DFT results

With harmonic transition-state theory on r²SCAN+rVV10//rev-vdW-DF2, we obtain for HCOOH(ads) → COOH(ads) + H(ads) on Mo(321) at a (CH<sub>3</sub>)<sub>3</sub>CN precoverage of 3.0 nm⁻² (periodic surface cell of 1.67 square nanometres) (remark: the same calculation in rev-vdW-DF2 missed its lab check on clean surfaces' barriers; the layer has a lower arrangement that the search missed; counts from the reactant's rearranged layer; the search may have missed a lower arrangement of the layer; any barrier to entering the layer is left out) a log10 γ (reaction probability per gas-phase collision with the surface, no blocking by the layer, 300 °C) of 0.0.

With harmonic transition-state theory on r²SCAN+rVV10//rev-vdW-DF2, we obtain for the reaction Si2H6* → SiH3SiH2* + H* on Ru(0001) precovered with 11.8 F per nm² (1.02 nm² cell) (remark: the same calculation in rev-vdW-DF2 missed its lab check on clean surfaces' barriers; the barrier may be too high, as the path starts above the reactants' lowest state; any barrier to entering the layer is left out; an earlier saddle may be higher) a log10 γ (reaction probability per gas-phase collision with the surface, no blocking by the layer, 300 °C) of 0.0.

With harmonic transition-state theory on rev-vdW-DF2, we obtain for the reaction Rh(acac)(cod)* → Rh(cyclo[CH2CH2CHCHCH2CHCHCH])(acac)* + H* on Rh(111) precovered with 11.4 Al per nm² (1.57 nm² cell, acac: acetylacetonate, cod: 1,5-cyclooctadiene) (remark: this method missed its lab check on clean surfaces' barriers; the layer has a lower arrangement that the search missed; the search may have missed a lower arrangement of the layer; may be too fast, as any rise to the separated fragments isn't counted) a log10 of the fraction of gas-phase collisions with the surface that lead to reaction at 300 °C of 0.0.